First-principles data

amorphous In-Zn oxide (In:Zn = 1:5), Zn atom (bonded to 4 O at 1.93 to 2.04 Å) (the lower in coupling of 2 such), defect-free, quenched sample 6 by LAK on r2SCAN geometries (remark: such values missed their lab check; a learned potential made the glass) -> quadrupole coupling C_Q of ⁶⁷Zn -20.8 MHz
amorphous gallium zinc oxide with an atomic Ga:Zn ratio of 1:5, Zn atom (neighbours O at 1.90, 1.95 and 1.99 Å; nearest metal Zn at 2.82 Å; 2.63 Å from the defect) at interstitial H (charge +1; as a hydroxyl; nearest metals Zn at 2.4 Å, Zn at 2.5 Å, Zn at 2.6 Å, Zn at 2.6 Å and Ga at 2.8 Å) by HSE06 on r2SCAN geometries (remark: such values missed their lab check; a learned potential made the glass) -> quadrupole coupling C_Q of ⁶⁷Zn 42.6 MHz, field-gradient asymmetry η 0.47
amorphous indium zinc oxide with an atomic In:Zn ratio of 1:2, Zn atom (neighbours O at 1.88, 1.99 and 2.00 Å; H at 1.68 Å; nearest metal Zn at 2.80 Å; 1.68 Å from the defect) at an O vacancy with two H 4.3 Å away (charge 0; as two H on metals; the missing O was bonded to 4 In; the metals nearest to the vacant site are In at 2.2 Å, In at 2.7 Å, In at 2.7 Å, In at 2.9 Å and Zn at 3.0 Å) by HSE06 on r2SCAN geometries (remark: such values missed their lab check; a learned potential made the glass; includes a lasting rearrangement of the glass) -> quadrupole coupling C_Q of ⁶⁷Zn -11.4 MHz, field-gradient asymmetry η 0.84
amorphous gallium zinc oxide with an atomic Ga:Zn ratio of 1:1, Zn atom (bonded to 4 O; 3.19 Å from the defect) at interstitial H (charge -1; as H on metal; nearest metals Zn at 1.6 Å, Zn at 2.0 Å, Zn at 3.2 Å, Ga at 3.2 Å and Zn at 3.5 Å) by r2SCAN meta-GGA (remark: such values missed their lab check; a learned potential made the glass; usually not the lowest form at this charge; the sign means little, as η is near 1) -> quadrupole coupling C_Q of ⁶⁷Zn 16.4 MHz, field-gradient asymmetry η 0.97
non-crystalline In–Ga–Zn oxide with [In]:[Ga]:[Zn] = 1:3:6, Zn atom (bonded to 4 O; 3.79 Å from the defect) at an O vacancy holding one H (charge -1; as H on metal; the missing O was bonded to 2 Ga and 2 Zn; nearest metals Zn at 1.8 Å, Zn at 2.2 Å, Ga at 2.7 Å, Ga at 3.1 Å and Ga at 3.4 Å) by LAK on r2SCAN geometries (remark: such values missed their lab check; a learned potential made the glass; it may ionize in a larger cell; metals trap two of the electrons, and in HSE06 such forms are almost never as stable as charge +1; the sign means little, as η is near 1) -> quadrupole coupling C_Q of ⁶⁷Zn 20.6 MHz
amorphous indium zinc oxide with an atomic In:Zn ratio of 1:3, Zn atom (bonded to 4 O at 1.94 to 2.19 Å), quenched sample no. 5, free of defects by LAK on r2SCAN geometries (remark: such values missed their lab check; a learned potential made the glass) -> quadrupole coupling C_Q of ⁶⁷Zn 36.8 MHz
amorphous Ga-Zn oxide (Ga:Zn = 2:1), Zn atom (bonded to 3 O; 3.04 Å from the defect) at interstitial H (charge +1; as a hydroxyl; nearest metals Ga at 2.3 Å, Ga at 2.4 Å, Ga at 2.6 Å, Zn at 2.6 Å and Zn at 3.0 Å) by LAK on r2SCAN geometries (remark: such values missed their lab check; a learned potential made the glass) -> quadrupole coupling C_Q of ⁶⁷Zn 48.9 MHz
non-crystalline In–Ga–Zn oxide with [In]:[Ga]:[Zn] = 2:1:3, Zn atom (bonded to 4 O and 1 H; to 4 O without the defect; 1.86 Å from the defect) at an O vacancy holding one H (charge -1; as H on metal; the missing O was bonded to 2 In and 2 Zn; nearest metals In at 1.4 Å, In at 2.3 Å, Zn at 2.4 Å, Zn at 3.1 Å and Zn at 3.1 Å) by r2SCAN meta-GGA (remark: such values missed their lab check; a learned potential made the glass; it may ionize in a larger cell; metals trap two of the electrons, and in HSE06 such forms are almost never as stable as charge +1) -> quadrupole coupling C_Q of ⁶⁷Zn -17.9 MHz, field-gradient asymmetry η 0.87
amorphous In-Zn oxide (In:Zn = 1:1), Zn atom (bonded to 4 O; 3.47 Å from the defect) at an O vacancy (charge +2; the missing O was bonded to 4 In; nearest metals In at 1.7 Å, In at 2.5 Å, In at 2.7 Å, In at 2.7 Å and Zn at 3.5 Å) by LAK on r2SCAN geometries (remark: such values missed their lab check; a learned potential made the glass; the structure isn't a minimum in HSE06) -> quadrupole coupling C_Q of ⁶⁷Zn 14.4 MHz
amorphous gallium zinc oxide with an atomic Ga:Zn ratio of 1:2, Zn atom (bonded to 4 O; 3.82 Å from the defect) at interstitial H (charge -1; as a hydroxyl; nearest metals Ga at 2.4 Å, Zn at 2.5 Å, Zn at 2.5 Å, Zn at 2.7 Å and Zn at 2.7 Å) by r2SCAN meta-GGA (remark: such values missed their lab check; a learned potential made the glass; metals trap two of the electrons, and in HSE06 such forms are almost never as stable as charge +1; includes a lasting rearrangement of the glass) -> quadrupole coupling C_Q of ⁶⁷Zn -16.3 MHz, field-gradient asymmetry η 0.46
amorphous indium zinc oxide with an atomic In:Zn ratio of 2:1, Zn atom (bonded to 5 O at 1.96 to 2.32 Å), quenched sample no. 5, free of defects by LAK on r2SCAN geometries (remark: such values missed their lab check; a learned potential made the glass) -> quadrupole coupling C_Q of ⁶⁷Zn 24.6 MHz
amorphous In-Ga-Zn oxide (In:Ga:Zn = 3:2:1), Zn atom (neighbours O at 1.85, 1.92 and 1.94 Å; nearest metal Ga at 2.90 Å; 2.46 Å from the defect) at an O vacancy (charge +2; the missing O was bonded to 3 In and 1 Zn; nearest metals In at 2.3 Å, In at 2.3 Å, Zn at 2.5 Å, In at 2.5 Å and Ga at 3.4 Å) by r2SCAN meta-GGA (remark: such values missed their lab check; a learned potential made the glass; includes a lasting rearrangement of the glass) -> quadrupole coupling C_Q of ⁶⁷Zn 48.1 MHz, field-gradient asymmetry η 0.36
non-crystalline In–Ga–Zn oxide with [In]:[Ga]:[Zn] = 1:1:4, Zn atom (bonded to 4 O at 1.91 to 2.07 Å), quenched sample no. 6, free of defects by r2SCAN with semicore states (remark: such values missed their lab check; a learned potential made the glass) -> quadrupole coupling C_Q of ⁶⁷Zn 21.4 MHz
non-crystalline In–Ga–Zn oxide with [In]:[Ga]:[Zn] = 5:1:6, Zn atom (bonded to 4 O; 2.46 Å from the defect) at interstitial H (charge -1; as a hydroxyl; nearest metals Zn at 2.5 Å, Zn at 2.6 Å, Ga at 2.7 Å, In at 2.7 Å and In at 2.8 Å) by LAK on r2SCAN geometries (remark: such values missed their lab check; a learned potential made the glass; it may ionize in a larger cell; metals trap two of the electrons, and in HSE06 such forms are almost never as stable as charge +1; includes a lasting rearrangement of the glass) -> quadrupole coupling C_Q of ⁶⁷Zn 30.3 MHz